Calculated properties

| Compound | Space group | Case | Theory | Remark | Result |
|---|---|---|---|---|---|
| 1T-ZrTe2 | P-3m1 | +1.2% shear strain between [11-20] and [1-100] | HSE06+D3(BJ) | - | density of states N(E) averaged over approximately E$_F$ ± 0.2 eV 0.136 states/eV per atom |
| Ba2Zn7Al | P-4m2 | - | r²SCAN | - | density of states N(E) averaged over approximately E$_F$ ± 0.2 eV 0.577 states/eV per atom |
| TmMn2Sn2 | I4/mmm | - | LDA+U | - | density of states N(E) averaged over approximately E$_F$ ± 0.2 eV 1.201 states/eV per atom; near-E$_F$ spin polarization -57.14 %; maximum spin magnetic moment on a single atom 2.326 Bohr magnetons |
| V$_4$RhPt | F-43m, No. 216 | (001) biaxial strain, ε = +3.6% | LDA (VWN) | - | density of states N(E) averaged over approximately E$_F$ ± 0.2 eV 0.966 states/eV per atom |
| Rh$_8$Au | I4/mmm, No. 139 | (001) biaxial strain, ε = -2% | PBEsol | - | density of states N(E) averaged over approximately E$_F$ ± 0.2 eV 1.528 states/eV per atom; strain energy 15.30 meV atom⁻¹; half-trace of the in-plane stress tensor (compression negative) -9.162 GPa |
| Zr$_2$Ta$_3$Cr | R-3m, No. 166 | uniaxial [1-100] strain of -1.2% | rVV10 | - | density of states N(E) averaged over approximately E$_F$ ± 0.2 eV 1.534 states/eV per atom |
| Cu$_3$InSn$_3$Bi | Pmm2, No. 25 | at p = 3 GPa | r²SCAN | doubtful: the k-mesh, or the interpolation on it, may be too coarse | density of states N(E) averaged over approximately E$_F$ ± 0.2 eV 0.329 states/eV per atom |
| IrPd$_2$ | I4/mmm, No. 139 | at p = 8 GPa | mTASK | - | density of states N(E) averaged over approximately E$_F$ ± 0.2 eV 1.567 states/eV per atom; mean Fermi speed 3.613 10⁵ m/s |
| ordered Pd$_4$Se$_{0.5}$S$_{0.5}$ | P-4, No. 81 | uniaxial [100] strain of +1.6% | PBEsol | - | density of states N(E) averaged over approximately E$_F$ ± 0.2 eV 0.489 states/eV per atom; strain energy 1.642 meV atom⁻¹; σ$_{uniaxial}$ (tensile > 0) 2.175 GPa |
| TiSi | P4/mmm | on the lattice of TiAl | SG4 | doubtful | density of states N(E) averaged over approximately E$_F$ ± 0.2 eV 0.627 states/eV per atom |
| A15 Cr$_3$Ir | - | - | PBEsol | doubtful: the average over energy may be far from the value at the Fermi level itself, and can even change the other way | density of states N(E) averaged over approximately E$_F$ ± 0.2 eV 1.465 states/eV per atom |
| MgTi3Ru4 | R-3m | +2% biaxial strain in the (0001) plane, other dimensions held | HSE06 | - | density of states N(E) averaged over approximately E$_F$ ± 0.2 eV 0.432 states/eV per atom; strain energy 16.06 meV atom⁻¹; half-trace of the in-plane stress tensor (compression negative) 8.739 GPa |
| Mn$_4$CuPdNi$_2$ | Cmmm, No. 65 | at p = 10 GPa | r²SCAN | - | density of states N(E) averaged over approximately E$_F$ ± 0.2 eV 0.486 states/eV per atom; near-E$_F$ spin polarization -19.93 %; maximum spin magnetic moment on a single atom 3.517 Bohr magnetons |
| ScAlSi$_2$ | P-3m1, No. 164 | - | r2SCAN-L | - | density of states N(E) averaged over approximately E$_F$ ± 0.2 eV 0.256 states/eV per atom |
| CoPd$_4$Zn | P4/mmm, No. 123 | - | PBEsol+SOC | - | density of states N(E) averaged over approximately E$_F$ ± 0.2 eV 0.789 states/eV per atom; maximum spin magnetic moment on a single atom 2.026 Bohr magnetons; largest absolute orbital contribution to an atom's magnetic moment 0.104 Bohr magnetons |
| Zr$_4$AsSe$_5$ | C2/m, No. 12 | - | HSE12 | - | density of states N(E) averaged over approximately E$_F$ ± 0.2 eV 0.269 states/eV per atom |
| TaIr$_2$ | P6$_4$22, No. 181 | - | PBEsol | - | density of states N(E) averaged over approximately E$_F$ ± 0.2 eV 0.926 states/eV per atom |
| LaY$_3$Ag$_2$ | P4/mmm, No. 123 | uniaxial [110] strain of +3.6% | r2SCAN+SOC | - | density of states N(E) averaged over approximately E$_F$ ± 0.2 eV 1.046 states/eV per atom; strain energy 6.500 meV atom⁻¹; σ$_{uniaxial}$ (tensile > 0) 2.050 GPa |
| arsenic(II) sulfide (AsS) | Fm-3m, No. 225 | at p = 4.5 GPa | LDA | - | density of states N(E) averaged over approximately E$_F$ ± 0.2 eV 0.568 states/eV per atom; mean Fermi speed 12.42 10⁵ m/s |
| PtCo$_2$CuAl$_4$ | R-3m, No. 166 | constrained to the NiCo$_2$CuAl$_4$ lattice | BLYP | - | density of states N(E) averaged over approximately E$_F$ ± 0.2 eV 0.305 states/eV per atom |
| Co4ZnSi3 | R3 | -2.4% biaxial strain in the (0001) plane | OFR2 | - | density of states N(E) averaged over approximately E$_F$ ± 0.2 eV 0.337 states/eV per atom; near-E$_F$ spin polarization -15.87 %; maximum spin magnetic moment on a single atom 0.571 Bohr magnetons |
| La$_5$BiSe$_4$ | I4/m, No. 87 | - | r²SCAN | - | density of states N(E) averaged over approximately E$_F$ ± 0.2 eV 0.542 states/eV per atom |
| TiMn$_2$S$_6$ | C2/m, No. 12 | at p = 2 GPa | rev-vdW-DF2 | - | density of states N(E) averaged over approximately E$_F$ ± 0.2 eV 0.375 states/eV per atom; near-E$_F$ spin polarization -21.29 %; maximum spin magnetic moment on a single atom 2.564 Bohr magnetons |
| Pt2Cd2SeTe3 | I4/mmm | - | PBEsol | - | density of states N(E) averaged over approximately E$_F$ ± 0.2 eV 0.454 states/eV per atom |
| TiMo$_5$ | Cmmm, No. 65 | - | r2SCAN+rVV10 | - | density of states N(E) averaged over approximately E$_F$ ± 0.2 eV 0.443 states/eV per atom |
| Hf$_2$Co$_7$ | C2/m, No. 12 | - | r2SCAN+rVV10 | - | density of states N(E) averaged over approximately E$_F$ ± 0.2 eV 0.996 states/eV per atom; near-E$_F$ spin polarization -60.56 %; maximum spin magnetic moment on a single atom 1.733 Bohr magnetons |
| TiAu$_4$ | I4/m, No. 87 | +1.5% uniaxial deformation along [100], cell otherwise fixed | MS-B86bl | - | density of states N(E) averaged over approximately E$_F$ ± 0.2 eV 0.596 states/eV per atom |
| VSi$_4$ | Im-3m, No. 229 | - | SCAN | - | density of states N(E) averaged over approximately E$_F$ ± 0.2 eV 0.486 states/eV per atom |
| Mo$_4$AlGeC$_2$ | P-6m2, No. 187 | (10-10) biaxial strain, ε = +2.4% | PBEsol | - | density of states N(E) averaged over approximately E$_F$ ± 0.2 eV 0.601 states/eV per atom; strain energy 17.64 meV atom⁻¹; half-trace of the in-plane stress tensor (compression negative) 8.489 GPa |
| LuCo$_2$Ni | P4/mmm, No. 123 | - | WC | - | density of states N(E) averaged over approximately E$_F$ ± 0.2 eV 1.127 states/eV per atom; mean Fermi speed 2.313 10⁵ m/s; near-E$_F$ spin polarization -83.16 %; maximum spin magnetic moment on a single atom 1.280 Bohr magnetons |
| ZrTi2N3 | I4/mmm | -2.25% uniaxial strain along [110], other dimensions held | MVS | - | density of states N(E) averaged over approximately E$_F$ ± 0.2 eV 0.367 states/eV per atom |
| ω-titanium | - | strained +3.6% in shear between [11-20] and [1-100] | r2SCAN+rVV10 | - | density of states N(E) averaged over approximately E$_F$ ± 0.2 eV 0.843 states/eV per atom; mean Fermi speed 2.191 10⁵ m/s |